DFT results

compound & space group & theory & valence-band separation Ev1 − Ev2 [eV] \\
\hline
AlAt4Au & I-4 & r2SCAN+rVV10 & 0.00 \\
Al3NO3 & R-3m & r²SCAN & 0.00 \\
Cl7Lu3S & P3m1 & r2SCAN+rVV10 & 0.24 \\
Cl3Cs2Li & Cmcm & r2SCAN+rVV10 & 0.00 \\
Li2PRb & Pmmn & r²SCAN & 0.26 \\
Cs2PbO2 & P-1 & r2SCAN+rVV10 & 0.10 \\
S2TeY2 & Immm & r2SCAN+rVV10 & 0.23 \\
TaO(PO4) (tantalum oxyphosphate) & Cc & r²SCAN & 0.17 \\
KNaTeBr6 & P312 & r2SCAN+rVV10 & 0.31 \\
KH4C2PO6 & P21 & r²SCAN & 0.00 \\
Ca2Sn3SrTe6 & C2/m & r2SCAN+rVV10 & 0.60 \\
alpha-praseodymium metaborate & - & r²SCAN & 0.14 \\
C9H8S3 & P212121 & r2SCAN+rVV10 & 0.00 \\
Cd2(PO4)(OH) & P-1 & r²SCAN & 0.12 \\
AsBaCu & P213 & r2SCAN+rVV10 & 0.00 \\
Ni2In-type barium hydride & - & r²SCAN & 0.27 \\
CaLaNO & P4/mmm & r²SCAN & 0.00 \\
AsCs3S11Ta2 & P21/c & r2SCAN+rVV10 & 0.00 \\
Ba3Nb2O9Sr & P63/m & r²SCAN & 0.00 \\
CdGa4O8Sr & Imm2 & r²SCAN & 0.01 \\
C20H14BN & P21 & r2SCAN+rVV10 & 0.04 \\
B2O6PmSc & R-3 & r²SCAN & 0.29 \\
C20H13N3OS & P-1 & r2SCAN+rVV10 & 0.00 \\
C6H8Br2HgN2 & P-1 & r2SCAN+rVV10 & 0.02 \\